Calculated properties

Task: estimate the r²SCAN+rVV10 result for monoclinic SnSO4 (stannous sulfate) in P2_1/m, no. 11.
Answer: lowest optical phonon frequency at Γ 39 1/cm, maximum zone-center phonon frequency with LO-TO splitting 1225 1/cm and minimum eigenvalue of the static dielectric tensor 6.94